First-principles data

Crystal & Symmetry & Functional & Remark & Highest-frequency Γ mode without LO–TO splitting [cm⁻¹] \\
\hline
LiHfRhSn & F$\bar{4}$3m & DFT (r2SCAN) & without LO-TO splitting & 393 \\